Crystal; Case; Theory; Remark; Result
bare W(110) surface; "reaction HfCl4 → HfCl3* + Cl* at a full inhibitor layer of phenol (bound by phenol → C6H5O* + ½ H2; 2.7 per nm²), simulation cell cross-section 1.48 nm²"; rev-vdW-DF2//r2SCAN+rVV10; not checked against measurements; reaction energy with the products still adsorbed, referenced to the separated reactants -1.14 eV
amorphous SiO2 surface bearing 4.1 OH groups per nm²; "reaction [C7H5O2]* + HfCl4 → Cl* + [C7H5O2]HfCl3 at a full inhibitor layer of benzoic acid (bound by PhCOOH + OH* → C7H5O2* + H2O; 3.4 per nm²), less one molecule per cell,, simulation cell cross-section 1.45 nm²"; r2SCAN+rVV10; "not checked against measurements; one patch of a glass that a learned potential made; the slab has a lower form"; ΔE, separated reactants → separated products 0.46 eV
amorphous HfO2 surface bearing 6.7 OH groups per nm²; reaction Si3H8 → SiH2(SiH3)* + SiH3*, 1.19 nm² supercell, gas pressure 10 Pa; transition-state theory on ωB97M-V//r2SCAN+rVV10; "r2SCAN+rVV10 missed its lab check on sticking probabilities; a higher saddle may lie on the way; a lower path may exist; one patch of a glass that a learned potential made; other bonds change too; with estimated vibrations"; log10(k/s⁻¹) from the adsorbed state at 250 °C -0.5
bare (100) face of TiN; "Si2Cl6 adsorbed on a full inhibitor layer of aniline (bound by aniline → C6H6N* + ½ H2; 4.5 per nm²), simulation cell cross-section 1.78 nm²"; r2SCAN+rVV10; "not checked against measurements; its electronic state is in doubt"; non-dissociative adsorption energy (negative if bound) -0.40 eV
bare Ru(0001) surface; "TiBr4 adsorbed on a full inhibitor layer of butanethiol (bound by BuSH → C4H9S* + ½ H2; 5.7 per nm²), less one molecule per cell,, simulation cell cross-section 1.57 nm²"; transition-state theory on r2SCAN+rVV10; "not checked against measurements; it binds more strongly between the inhibitors; the adsorbed precursor is ionized, so this holds only at about one per cell; with estimated vibrations"; "Arrhenius activation energy for molecular desorption (400 °C) 0.95 eV; log10 of the frequency factor for molecular desorption in s⁻¹ at 400 °C 16.8; 250 °C rate constant for desorption as the intact molecule, as log10(k/s⁻¹) 7.6; 400 °C rate constant for desorption as the intact molecule, as log10(k/s⁻¹) 9.7; 550 °C rate constant for desorption as the intact molecule, as log10(k/s⁻¹) 10.9"
bare Cu(111); "reaction [C4H9S]* + Ru(EtCp)(NC4H4) → EtCp* + [C4H9S]Ru(NC4H4) (Ru(EtCp)(NC4H4) = (ethylcyclopentadienyl)(pyrrolyl)ruthenium) at a full inhibitor layer of butanethiol (bound by BuSH → C4H9S* + ½ H2; 6.1 per nm²), less one molecule per cell,, 1.48 nm² cell, gas at 10 Pa"; transition-state theory on rev-vdW-DF2//r2SCAN+rVV10; "not checked against measurements; an inhibitor lifts off the surface, over an unknown barrier; an unconfirmed saddle; includes a rearrangement of the surface; the top may be a constrained point on the way into the layer; with estimated vibrations"; "log10 of the site-normalized net reaction rate in s⁻¹ at 150 °C, with competing channels neglected -27.2; log10 of the site-normalized net reaction rate in s⁻¹ at 250 °C, with competing channels neglected -21.2; log10 of the site-normalized net reaction rate in s⁻¹ at 350 °C, with competing channels neglected -17.2"